First-principles data

We ran DFT (PBEsol) on the band of the Hf-O stretch of O bonded to C and Hf (the lower in wavenumber of 2 such; one mode per cell) at the reacting site after the step O-H* + Hf(OEt)4 → O-Hf(OEt)3* + EtOH on α-cristobalite SiO2(101) with 4.9 single silanols per nm² (1.6 nm² cell) (remark: not checked against measurements; the product may have lower forms; rough, from few k-points) and found that its I$_{IR}$ per cell (in-plane, x + y) is 58 km/mol.
When the band of the up-and-down vibration of H bonded to three Mo (mixed with the in-plane vibration of H bonded to three Mo; one mode per cell) at the reacting site after the step OMe* → H2C=O* + H* (earlier: OMe is adsorbed alone) on bare Mo(110) (1.1 nm² cell) is calculated with r²SCAN+rVV10 (remark: not checked against measurements; the product may have lower forms), the infrared intensity per cell for polarization perpendicular to the surface is 0.5 km/mol.
When the band of the Mo-O stretch of O bonded to Mo and Ru (one mode per cell) at the reacting site after the step MoO2Cl2 → MoO2Cl* + Cl* on Ru(0001)-(2×2)-O (hcp hollow, 1/4 ML) (simulation cell of 1.0 nm²) is calculated with rev-vdW-DF2 (remark: not checked against measurements; the product may have lower forms), the infrared intensity per cell for polarization perpendicular to the surface is 0.9 km/mol.
When the band of the umbrella of CH3 bonded to C (4 modes per cell) at the reacting site after the step Si-H* + Ir(acac)3 → Si-Ir(acac)2* + Hacac on hydrogen-terminated silicon (100)-(2×1) with one hydrogen atom at each end of every dimer (simulation cell of 1.2 nm²) is calculated with DFT (PBEsol) (remark: not checked against measurements; the product may have lower forms), the infrared intensity per cell for polarization perpendicular to the surface is 1.5 km/mol.